First-principles data

## trigonal Zn6S4SeTe (P3m1, #156), bismuth-for-tellurium substitution (Bi_Te), 1 in 4
DFT (PBEsol) results
remark: doubtful: the moment doesn't fit the electron count, so bands are partly filled on this k-mesh
net spin moment of the cell: 0.612 μB
largest spin moment on one atom: 0.163 μB

## zinc-blende Si0.5Ge0.5
PW91 results
remark: doubtful: it includes the strain energy of another functional's geometry
energy of formation: 0.03 eV per atom

## rhombohedral KRbSn2O3 (potassium rubidium tin oxide) (R-3m, #166)
DFT (PBEsol) results
mean electron mass: 0.27 electron masses

## chalcopyrite AgGaSe2
r2SCAN meta-GGA results
lattice constant a: 6.015 Å
lattice constant c: 11.00 Å
measured: a = 5.992 Å

## wurtzite CdSe(11-20) slab, 4.3 Å film
PBEsol+D3(BJ) results
electron affinity: 3.59 eV
measured: CdSe (hexagonal, P63mc): electron affinity 4.95 eV

## K4SeTe (R-3m)
DFT (PBEsol) results
calculated smallest direct gap: 2.033 eV

## orthorhombic Zn2CdS3 (zinc cadmium sulfide) (Cmc21, #36), (100) face, 17.8 Å film
r2SCAN meta-GGA results
ionization potential: 6.47 eV

## Ga2AlAs3 (Cm), neutral Ga-on-Al antisite, 30-atom cell
HSE06 hybrid DFT results
calculated gap between filled and empty levels: 1.502 eV

## monoclinic ordered Ge0.5Si0.5O2 (P2, #3)
r2SCAN meta-GGA results
energy of formation: -2.38 eV per atom

## A15 Nb3Sn, neutral tin vacancy (V_Sn), 32-atom cell, Sn-rich
r2SCAN meta-GGA results
remark: doubtful: it includes the strain energy of another functional's geometry
defect formation energy: 4.26 eV

## monoclinic Sc3Ga2AlN6 (scandium gallium aluminum nitride) (Cm, #8)
WC results
mean electron mass: 0.33 electron masses

## tetragonal ordered PbZr0.5Ti0.5O3 (P4mm, #99), neutral lead vacancy (V_Pb) (site 2 of 2), 30-atom cell, from the pure elements
PET-OMat-S (machine-learned potential) results
defect formation energy: 4.51 eV